gaseous IrClBr2⁺, quartet, cation of: dibromochloroiridium; ωB97X-D3(BJ) (remark: a ground state's spin is unsure); distance between the iridium and chlorine atoms 2.150 Å; shortest Ir–Br bond length (central atom to ligand) 2.238 Å; maximum centre-to-ligand Ir–Br distance 2.272 Å; angle Br-Ir-Br 105 deg; smallest Br–Ir–Cl bond angle 108 deg; largest angle subtended at Ir by Br and Cl 147 deg